Calculated properties

vdW-DF2 predicts that 4H-Cu [P63/mmc] has a DOS within ~0.2 eV of E_F of 0.301 states/eV per atom and a mean carrier speed at the Fermi energy of 10.56 10⁵ m/s.
DFT-PBE gives FeNiB2 [I-4m2, #119] (-2.4% (001) biaxial strain) a DOS within ~0.2 eV of E_F of 0.571 states/eV per atom, a near-E_F spin polarization of -21.21 %, a largest atomic spin magnetic moment of 1.191 μB, a strain energy E_s of 13.39 meV atom⁻¹ and a half-trace of the in-plane stress tensor (compression negative) of -11.33 GPa.
DFT-r2SCAN predicts that Ti4CN3 [Cmmm] has a DOS within ~0.2 eV of E_F of 0.357 states/eV per atom.
DFT (LDA) gives PtRu3GeSi3 [Pm, #6] a DOS within ~0.2 eV of E_F of 0.488 states/eV per atom.
WC predicts that LiMg2Pd [Fm-3m, #225] has a DOS within ~0.2 eV of E_F of 0.400 states/eV per atom and a mean carrier speed at the Fermi energy of 8.320 10⁵ m/s.
DFT-PBE predicts that Hf2V [P-3m1] (at 1 GPa) has a DOS within ~0.2 eV of E_F of 1.032 states/eV per atom.
DFT (LDA) gives MoP [P-6m2, #187] a DOS within ~0.2 eV of E_F of 0.382 states/eV per atom and a mean carrier speed at the Fermi energy of 6.347 10⁵ m/s.
DFT-r2SCAN predicts that Cu2ZnSnO4 [P4mm, #99] has a DOS within ~0.2 eV of E_F of 0.254 states/eV per atom.
DFT-PBE predicts that VWO5 [I4mm, #107] (at 2.5 GPa) has a DOS within ~0.2 eV of E_F of 0.314 states/eV per atom.
DFT-PBEsol predicts that Fe6PtNi [P4/mmm, #123] has a DOS within ~0.2 eV of E_F of 0.907 states/eV per atom, a near-E_F spin polarization of -62.07 % and a largest atomic spin magnetic moment of 2.817 μB.
PW91 gives Ni2AuSn [Cmcm, #63] (uniaxial strain ε = +2.4% along [100]) a DOS within ~0.2 eV of E_F of 0.530 states/eV per atom.
DFT-PBE gives NbWNiSi6 [I4mm, #107] (cell parameters taken from NbWMoSi6) a DOS within ~0.2 eV of E_F of 0.283 states/eV per atom.
DFT-PBEsol gives LaMnGa2 [P4/mmm, #123] (-1.2% (001) biaxial strain) a DOS within ~0.2 eV of E_F of 0.894 states/eV per atom, a near-E_F spin polarization of -40.83 %, a largest atomic spin magnetic moment of 3.053 μB, a strain energy E_s of 1.933 meV atom⁻¹ and a half-trace of the in-plane stress tensor (compression negative) of -1.025 GPa.
r²SCAN+D3(BJ) gives HfPtSe4 [P2/m, #10] (at 8 GPa) (remark: doubtful) a DOS within ~0.2 eV of E_F of 0.053 states/eV per atom.
r²SCAN+rVV10 gives ordered Sn0.5Ge0.5OS [Cmmm, #65] (remark: doubtful) a DOS within ~0.2 eV of E_F of 0.081 states/eV per atom.
DFT-r2SCAN predicts that Ta2NbPN2 [Pm] has a DOS within ~0.2 eV of E_F of 0.211 states/eV per atom.
DFT-r2SCAN predicts that hcp W has a DOS within ~0.2 eV of E_F of 0.909 states/eV per atom.
DFT (LDA) predicts that Sc3LaN [Pm-3m, #221] has a DOS within ~0.2 eV of E_F of 1.229 states/eV per atom.
DFT (LDA) predicts that ZrWSi2 [Pmmm, #47] (remark: doubtful: the k-mesh, or the interpolation on it, may be too coarse) has a DOS within ~0.2 eV of E_F of 0.558 states/eV per atom.
LAK predicts that Ta2HfC3 [Immm, #71] has a DOS within ~0.2 eV of E_F of 0.252 states/eV per atom.
DFT (LDA) gives ZrWN2 [P-6m2, #187] a DOS within ~0.2 eV of E_F of 0.171 states/eV per atom and a mean carrier speed at the Fermi energy of 2.904 10⁵ m/s.
PBEsol+SOC predicts that GeC [Pm] has a DOS within ~0.2 eV of E_F of 0.230 states/eV per atom.
AM05+U gives In2O3 [P-4m2, #115] (cell parameters taken from Gd2O3) a DOS within ~0.2 eV of E_F of 0.240 states/eV per atom.
vdW-DF-cx gives Sn3PbSi [R3m, #160] (cell parameters taken from Sn3GeSi) a DOS within ~0.2 eV of E_F of 0.109 states/eV per atom.
DFT (LDA) predicts that a two-dimensional structure of Cr3S4 has a DOS within ~0.2 eV of E_F of 0.519 states/eV per atom, a near-E_F spin polarization of 47.38 % and a largest atomic spin magnetic moment of 3.308 μB.
DFT-PBE predicts that Zr3Mo3Bi2 [R32, #155] (-2% (0001) biaxial strain) (remark: doubtful) has a DOS within ~0.2 eV of E_F of 0.597 states/eV per atom.
MS2 gives TaVCo6 [P-6m2, #187] (at 12 GPa) a DOS within ~0.2 eV of E_F of 0.667 states/eV per atom.
DFT-r2SCAN gives Ti3Nb2Ru5 [P2/m] (+1.6% uniaxial strain along [100], other dimensions held) a DOS within ~0.2 eV of E_F of 0.660 states/eV per atom, a strain energy E_s of 3.883 meV atom⁻¹ and a uniaxial stress σ (positive in tension) of 5.658 GPa.
DFT-PBEsol gives cubic Laves phase CaAl2 a DOS within ~0.2 eV of E_F of 0.469 states/eV per atom.
DFT-r2SCAN predicts that CrMoN2 [R-3m, #166] (remark: not the ground state) has a DOS within ~0.2 eV of E_F of 0.429 states/eV per atom, a mean carrier speed at the Fermi energy of 4.799 10⁵ m/s, a near-E_F spin polarization of 29.87 % and a largest atomic spin magnetic moment of 2.774 μB.
AM05 gives AlCu [R-3m, #166] (uniaxial strain ε = +1.5% along [0001]) a DOS within ~0.2 eV of E_F of 0.329 states/eV per atom and a mean carrier speed at the Fermi energy of 9.191 10⁵ m/s.
WC gives PtNi3 [Pmmm, #47] (+2.4% uniaxial deformation along [010], cell otherwise fixed) a DOS within ~0.2 eV of E_F of 1.604 states/eV per atom, a near-E_F spin polarization of -73.66 % and a largest atomic spin magnetic moment of 0.707 μB.